DFT results

At the r²SCAN+rVV10 level, triclinic BiBr11 (space group P-1) shows an exfoliation energy without relaxing the layer of 9.9 meV/Å², a layer spacing in the crystal of 3.98 Å and a shortest contact between layers of 3.55 Å.
At the HSE06 hybrid DFT level, monoclinic HfTeS4 (space group C2/m) shows a calculated layer band gap of 1.78 eV.
According to r²SCAN with HSE06 band edges, Be on B's site in B2CS (space group I-42d) has a transition level above valence band (0/-1) of 0.07 eV and a transition level below conduction band (0/-1) of 2.15 eV.
According to r²SCAN+rVV10 with HSE06 band edges, interstitial Ge in delta-GeS2 (space group I41/acd) (remark: further charges may be stable) has an emission width at 300 K (hole capture at charge +1) of 0.54 eV.